Simulation summary

an optimally tuned hybrid with spin-orbit coupling run on needle-like strontium hafnium selenide (Pnma, orthorhombic) finished: calculated bandgap = 1.8 eV
r2SCAN+rVV10 run on Sc6HfZr2N6(10-13) slab (P-31m, trigonal) finished: γ_surf = 2.4 J m-2
r2SCAN meta-GGA run on Co3NiSi4(102) slab (P1, triclinic), non-spin-polarized finished: γ_surf = 1.6 J m-2
r2SCAN+rVV10 run on 4H-niobium(IV) selenide (P-6m2, hexagonal) finished: calculated density = 6.20 g cm⁻³, energy above the convex hull of competing phases = -47 meV per atom, atomization energy per atom = 5.07 eV/atom, electronic density of states at the Fermi level N(EF) = 0.34 per eV per atom [experimental value: density = 6.28 g/cm³ (layered hexagonal)]
r2SCAN meta-GGA run on ThZrO4(111) slab (P21, monoclinic) (remark: may be polar) finished: γ_surf = 1.2 J m-2
r2SCAN meta-GGA run on SrLaFeMoO6 (P21, monoclinic) finished: heat of formation = -2.7 eV/atom
r2SCAN meta-GGA run on LaPrNi8Ru2(120) slab (Pmmm, orthorhombic) finished: work function = 3.5 eV
r2SCAN meta-GGA run on Li4Pr2BeSiO8 (P-42m, tetragonal) (remark: 4f moments left out) finished: net magnetization = 0.0 μB per atom
DFT (PBEsol) run on Ag2Ti4O9 (P-3c1, trigonal) finished: calculated bandgap = 1.9 eV
r2SCAN meta-GGA run on TiMoAl6 (Cmmm, orthorhombic) finished: bulk modulus = 134 GPa
RPBE run on V2GeSiAs2 (P-4m2), (001) surface, slab: large finished: hydrogen adsorption energy calculated with the RPBE functional = 0.08 eV, OH adsorption energy using the revised PBE functional of Hammer, Hansen and Nørskov = 0.46 eV, relative adsorption energy Ead(H) − Ead(OH) at the RPBE level = -0.39 eV
HSE06 hybrid DFT run on AgAlSiSe4 (I-4, tetragonal) finished: hole Fermi surface complexity factor (HSE06) = 3.2, smallest principal hole effective mass (HSE06) = 1.39 m_e, HSE06-calculated hole mass mh along the highest-mass direction = 1.98 m_e, minimum same-k energy spacing between the topmost valence band and the next near the valence band maximum in HSE06 = 0.02 eV, assured p-type complexity factor at the HSE06 level = 3.2, assured hole density-of-states effective mass (HSE06) = 3.38 m_e